DFT results

GGA-PBEsol predicts that the (001) surface of VS (Pnma) (5.7 Å film) has a N(E) within ~0.2 eV of E_F of 0.905 states/eV per atom. rVV10 gives graphite (C) (P63/mmc) a lattice parameter along the a axis of 2.470 Å, a volumetric mass density of 2.232 g/cm3, a ⟨d_NN⟩ of 1.426 Å and a mean interlayer d-spacing of 3.382 Å. Experimentally, it has a = 2.47, c = 6.724 Å (2H graphite, X-ray powder diffraction) and a density of 2.2 g/cm³ (pyrolytic graphite, 298 K). r²SCAN gives a neutral W vacancy in WMoCSi (P3m1) (36-atom cell) an average outward movement of the atoms coordinating the defect site of 0.098 Å and a max. displacement of host atoms of 0.184 Å. MACE-MPA-0 (machine-learned potential) predicts that the rock-salt LaSb(001) surface (19.4 Å film) has a surface formation energy of 0.47 J/m2. PBE+D3(BJ) predicts that the beta-Si3N4(0001) surface (P63/m) (7.3 Å film) has an electron affinity χ of 3.82 eV. When Si3N4 (amorphous) is measured, the electron affinity is 2.1 eV. GGA-PBEsol predicts that a two-dimensional structure of Sn3TeSe5 (remark: doubtful) has an effective mass of electrons of 0.30 m0. HSE predicts that the (010) surface of ScCu3In2O6 (C2/m) (9.8 Å film) has a valence band maximum below the vacuum level of 4.90 eV. LDA predicts that ordered MgSi0.5Ge0.5O3 (R3) has a cell volume per atom of 9.1 Å³ per atom. LDA predicts that a two-dimensional structure of ordered MoS1.5Te0.5 (Cm) (2 layers) (remark: doubtful) has a valence band maximum below the vacuum level of 6.13 eV. HSE06@PBE gives a sheet of InGaS2 (P63mc) (1 layer) (remark: doubtful) a valence band maximum below the vacuum level of 7.07 eV. GGA-PBEsol gives the Mg2AgSn2(001) surface (I41/amd) (5.2 Å film) a work function Φ of 4.03 eV. r²SCAN predicts that the MgSi(010) surface (P-1) (11.5 Å film) has a surface formation energy of 0.76 J/m2. PET-OMAD-S (machine-learned potential) gives the Ga2AlAs2Sb(100) surface (I-4m2) (6.3 Å film) a surface formation energy of 0.64 J/m2. GGA-PBEsol predicts that the MnFe3(11-20) surface (R-3m) (6.0 Å film) (remark: doubtful) has a N(E) within ~0.2 eV of E_F of 1.806 states/eV per atom. GGA-PBEsol gives the V_{Pd}^× defect in Pd (Fm-3m) (27-atom cell) (remark: doubtful) a N(E) within ~0.4 eV of E_F of 1.565 states/eV per atom. rev-vdW-DF2 gives a two-dimensional structure of SnZnS2 (R3m) (1 layer) a computed energy band gap of 1.70 eV. HSE03 predicts that the V_{Bi}^× defect (site 1 of 2) in ordered Bi2S1.5Te1.5 (P-1) (30-atom cell) has a computed HOMO-LUMO energy gap ΔE_HL of 0.344 eV, a net spin magnetization integrated over the cell of 1 μ_B and a largest on-site spin moment of 0.293 μ_B. GGA-PBEsol gives the (0001) surface of InGaO3 (R-3) (4.8 Å film) an electron affinity χ of 4.05 eV. PW91 predicts that the Pb_{Li} defect (3-fold site) in Li2HfWO6 (R3) (1 in 8) (remark: doubtful) has a net spin magnetization integrated over the cell of 0.152 μ_B and a largest on-site spin moment of 0.035 μ_B. GGA-PBE gives the (110) surface of chalcopyrite ZnSiP2 (I-42d) (13.4 Å film) a ⟨d_NN⟩ of 2.272 Å, a film thickness t from the outermost nuclear positions of 12.26 Å and a minimum interatomic distance of 2.152 Å. GGA-PBE predicts that the ordered Zr0.5Ti0.5Si(010) surface (Pmc21) (10.4 Å film) has a surface formation energy of 2.27 J/m2. PBE+D3 predicts that the Cu3Sn(0001) surface (P63/mmc) (8.6 Å film) (remark: doubtful: it includes the strain energy of another functional's geometry) has a surface formation energy of 1.43 J/m2. SCAN predicts that the (001) surface of Ca2Ag7 (Cmcm) (14.3 Å film) (remark: doubtful: it includes the strain energy of another functional's geometry) has a surface formation energy of 0.88 J/m2. GGA-PBE gives the Ge_{P} defect (next to 1 In and 3 Tl) in TlInP2 (Cm) (under -2% of biaxial strain in the (11-20) plane ({110} on the underlying cubic axes), 25% Ge) a lattice parameter along the a axis of 7.245 Å, a b of 4.369 Å, a c of 7.243 Å, an average distance from the dopant site to its 4 nearest neighbors of 2.647 Å and a per-atom volume change ΔV/V_0 of 0.948 %. GGA-PBE gives the Pb_{Ga} defect in Ti2CGa MAX phase (12.5% Pb) a N(E) within ~0.4 eV of E_F of 0.370 states/eV per atom. GGA-PBE gives a two-dimensional structure of PbSe (Cmcm) (2 layers) an electron affinity χ of 3.35 eV. Experimentally, PbSe (Fm-3m) has an electron affinity of 4.2 eV. GGA-PBEsol gives In substituting for Pt in PtTe (R-3m) (1 in 14) a N(E) within ~0.4 eV of E_F of 0.459 states/eV per atom. r²SCAN predicts that a neutral S vacancy (next to 3 W) in a sheet of W2MoS6 (27-atom cell, from the pure elements) has a ΔE_f of 3.08 eV. mBJ predicts that the W_{Mo} defect in MoO3-II (1 in 8) has a computed largest spacing between adjacent energy levels near the Fermi level of 2.293 eV and a computed HOMO-LUMO energy gap ΔE_HL of 2.293 eV. When undoped MoO3 (α) is measured, the band gap is 3.0 eV (approximate, reported values vary from 2.7 to 3.2 eV). HSEsol predicts that the Al_{Si} defect in Cs2SiSe3 (C2/m) (25% Al) (remark: doubtful: the moment doesn't fit the electron count, so bands are partly filled on this k-mesh) has a computed largest spacing between adjacent energy levels near the Fermi level of 2.919 eV, a computed HOMO-LUMO energy gap ΔE_HL of 0.000 eV, a net spin magnetization integrated over the cell of 0.503 μ_B and a largest on-site spin moment of 0.215 μ_B. AM05 predicts that a neutral Hf-on-Si antisite (site 2 of 2) in HfTiSi2O8 (I-4m2) (36-atom cell, from the pure elements) (remark: doubtful: it includes the strain energy of another functional's geometry) has a ΔE_f of 1.16 eV. PET-OMat-S (machine-learned potential) predicts that GaAlAsSb (Cm) has a cell volume per atom of 26.8 Å³ per atom.